{"compound": "VPrGe₃", "space_group": "P6₃/mmc, No. 194", "method": "DFT-r2SCAN", "remark": "4f moments left out", "net magnetic moment [μB per atom]": 0.0}
{"compound": "CuZr₂Si₄(151) surface", "space_group": "Cmcm, No. 63", "method": "r2SCAN+rVV10", "surface energy [J/m²]": 2.0}
{"compound": "GaSnBi", "space_group": "I4mm", "method": "r2SCAN, intrinsic part, bands filled at 300 K", "spin Hall conductivity in r2SCAN with the spin along its own flow [ħ/e S/cm]": 334, "spin Hall conductivity in r2SCAN [ħ/e S/cm]": 1325}
{"compound": "Ru₃Re(20-21) surface", "space_group": "P6₃/mmc, No. 194", "method": "DFT-r2SCAN", "work function [eV]": 4.9}